DFT results

Crystal & Symmetry & Theory & V_zz(Rh) [×10²¹ V/m²] & EFG asymmetry (Rh) & V_zz(Ge) [×10²¹ V/m²] & EFG asymmetry (Ge) & Absolute value of the nuclear quadrupole coupling constant of germanium [MHz] & Highest nuclear quadrupole resonance frequency of germanium [MHz] \\
\hline
orthorhombic CeRhGe & No. 62 & DFT-r2SCAN & 13.0 & 0.14 & 6.86 & 0.34 & 32.5 & 5.37 \\